{"formula": "tantalum", "case": "(111)-oriented film, about 13 Å thick, with Ti for the outermost Ta", "xc": "GGA-PBEsol", "average nearest-neighbor distance [Å]": 2.720, "out-of-plane distance between the outermost atoms [Å]": 11.88, "dNN between a substituted site and the rest of the film [Å]": 2.623}
{"formula": "CaPd2P2", "sg": "I4/mmm", "case": "(100) surface, 6.2 Å film", "xc": "GGA-PBEsol", "average nearest-neighbor distance [Å]": 2.427, "height difference between the highest and lowest nuclei in the film [Å]": 4.386, "shortest interatomic contact [Å]": 2.176}